First-principles data

Calculations on NbCu2LaBa2O8 [I4/mcm] with PBE0 yield an average volume per atom of 14 Å³/atom.
Calculations on AlCd2CuTe4 [I-42m] (temperature: 300, grain: 50) with Boltzmann equation in r2SCAN+rVV10 yield a r2SCAN BTE lattice thermal conductivity at room temperature, averaged over x, y and z of 4.30 W/m·K, a lattice thermal conductivity along the least conductive direction at room temperature (BTE, r2SCAN) of 3.68 W/m·K, a max-to-min anisotropy ratio of the phonon thermal conductivity at room temperature from r²SCAN BTE calculations of 1.26, a ⟨Γ/ω⟩ (phonon BTE, r2SCAN, 300 K) of 1.70 %, a r2SCAN BTE coherent share of κ_lat at room temperature of 2.05 % and a direction-averaged lattice thermal conductivity κL for 50 nm grains at room temperature from dispersion-corrected r2SCAN of 1.8 W/m·K.
Calculations on GaCoMn [P-3m1] with phonons alone in PBEsol, with the spins held in order, at 300 K (remark: relaxed again into space group P3m1) yield a phonon-limited electrical resistivity at room temperature of 212.75 μΩ·cm and an electronic mean free path ℓ (300 K, phonon scattering only) of 1.2 nm.
Calculations on La2N [R-3m] with r²SCAN yield a photon-energy span of the hyperbolic band of 0.00 eV, a C* of 26, a color coordinate L* of 76, an a* (+ red, − green) of 0.00, a b* color value (+ yellow, − blue) of 26 and a minimum plasma frequency over polarization directions of 2.39 eV.
With r²SCAN, we obtain for TaCuO3 [C2/m] a magnetic moment of 0.0 μB/atom.
Calculations on the (001) face of Si2BP [I-42d] with r²SCAN (remark: may be polar) yield a surface formation energy of 1.8 J/m^2.
Calculations on GeSi3 [P-4m2] with HSE yield a ΔEf of 0.0 eV per atom.
Calculations on Ga4Au4Ba [I4/m] with r²SCAN yield a magnetic moment of 0.0 μB/atom.
Calculations on the (103) surface of HgSnAs2 [I-42d] with r2SCAN+rVV10 yield a surface formation energy of 0.6 J/m^2.
Calculations on CuAgSe3 [C2/c] with r²SCAN yield a mass density of 5.99 g cm⁻³, an E_compound − E_competing phases of 112 meV/atom, an E_coh of 2.89 eV per atom and a DOS at EF of 0.39 per eV per atom.
Calculations on kesterite-type ZnCu2GeTe4 with HSE yield a theoretical Eg^dir of 0.76 eV.
With GGA-PBEsol, we obtain for Nb2ZrC3 [P-3m1] a ρ(300 K) for 8 nm × 8 nm wire of 35.5 μΩ·cm.
Calculations on Sc3P2 [Pnma] with r2SCAN+rVV10 yield a theoretical energy gap of 0.0 eV.
With AMSET without the carriers' screening of phonons (r2SCAN's bands fitted to HSE06's, with spin-orbit coupling), we obtain for FeSi2 [Cmce] a p-type carrier mobility at 600 K computed with AMSET of 91 cm²/Vs, a peak thermoelectric power factor (PF) for holes calculated with AMSET at 600 K of 43.8 μW/(cm K²), a Seebeck coefficient calculated with AMSET at 600 K and a hole concentration of 10¹⁹ cm⁻³ of 328 μV K⁻¹, a peak p-type ZT at 600 K with an assumed lattice thermal conductivity of 0.93, a μh (AMSET, 600 K, second-best axis) of 94 cm²/Vs and a hole POP scattering rate at 600 K (undoped crystal) of 33.5 per ps.
Calculations on the (211) face of L12 InMg3 [Pm-3m] with r²SCAN yield a surface formation energy of 0.7 J/m^2.
Calculations on the (103) surface of Cu6ZnFe2Si3S12 [I-4] with r²SCAN yield a surface formation energy of 0.6 J/m^2.
With r²SCAN, we obtain for Hf3InN2 [P63/mmc] a photon-energy span of the hyperbolic band of 0.00 eV, a C* of 9, a color coordinate L* of 82.4, an a* (+ red, − green) of -1, a b* color value (+ yellow, − blue) of 9 and a minimum plasma frequency over polarization directions of 3.01 eV.
Calculations on malayaite (SnCaSiO5) with a fit to the RPA's screening (on r2SCAN's bands) yield a screening parameter of 1.43 Å⁻¹.
Calculations on Pt2Te [P63/mmc] with Eliashberg theory (on r2SCAN's linear response, with PBEsol's spin-orbit correction) yield an electron–phonon coupling constant times mean square phonon energy of 78.5 meV² and an ω_log (r2SCAN, with any SOC correction) of 10.9 meV.
With r²SCAN, we obtain for the (110) face of Zn4Te3S [P-43m] a surface formation energy of 0.3 J/m^2.
Calculations on the (310) face of Zr3ScO [Pm-3m] with r²SCAN yield a surface formation energy of 1.8 J/m^2.
Calculations on the (100) face of InNb8 [I4/mmm] with r²SCAN yield a surface formation energy of 2.2 J/m^2.
With r2SCAN, with independent particles, we obtain for InCo6Ti5 [Cmmm] an extinction coefficient κ of the film at a wavelength of 365 nm of 3.64 and a real part of the film's complex refractive index at 365 nm of 3.28.
With a fit to the RPA's screening (on r2SCAN's bands), we obtain for GaMgAgTe3 [C2221] a screening parameter of 1.14 Å⁻¹.
Experimentally, Ta2N (phase not stated) has a bulk modulus of 360 GPa. Calculations on Ta2N [P-31m] with r2SCAN, Reuss's bound at 300 K yield a bulk modulus in the Reuss approximation at room temperature from the r2SCAN meta-GGA of 293.6 GPa.
With r²SCAN, we obtain for the (010) face of Nb2Ca2O7 [Cmcm] a surface formation energy of 0.7 J/m^2.
With r²SCAN, we obtain for the (001) face of BeCu2SiTe4 [I-42m] a surface formation energy of 0.5 J/m^2.
Calculations on triclinic Mo2GdKO8 with r2SCAN+U (remark: the magnetic order is undecided) yield a largest site-resolved magnetic moment of 6.87 μ_B, a magnetization of 0.00 T and a magnetic energy difference ΔE = E_other − EFM (lowest-energy other order) of 0.0 meV per magnetic atom.
With r²SCAN, we obtain for the (02-1) face of MoYN2 [P-1] a surface formation energy of 1.1 J/m^2.
Calculations on Y2MoO5 [Pnma] with Boltzmann equation in r2SCAN+U yield a wave-like tunneling fraction of the lattice thermal conductivity at room temperature from the Boltzmann transport equation with r2SCAN+U of 7.13 % and a r2SCAN+U average phonon linewidth-to-frequency ratio at room temperature of 1.6 %.
With HSE, we obtain for Ga2Sr3O6 [Pbcn] a theoretical Eg^dir of 4.11 eV.
Calculations on the (31-1) face of Zr2Y2N3 [C2/m] with r²SCAN yield a workfunction of 2.9 eV.